When the gas-phase abstraction Ru(acac)3 + H → Ru(CH3C(O)CHC(CH2)O)(acac)2 + H2 (acac: acetylacetonate) is calculated with ωB97X-D3(BJ), the Hirshfeld charge on the Ru in the first product is 0.57 e, the H-H distance (new bond in the second product) is 0.76 Å and the H-H Mayer bond order (new bond in the second product) is 1.00.